Within GGA-PBEsol, TiLiNO (space group P6̄m2) (remark: doubtful) is found to have an ε_∞ (isotropic average) of 7.752 and a directionally averaged long-wavelength refractive index of 2.784. Within r²SCAN+D3(BJ), AuMgKSe₂ (space group P2/c) is found to have a formation energy of -1.08 eV/atom. Within GGA-PBEsol, Y2Se3 (space group C2/c) is found to have an average volume per atom of 27.8 Å³/atom. Within TASK, Li₃TlKI₅ (space group Cm) is found to have a calculated bandgap of 5.28 eV.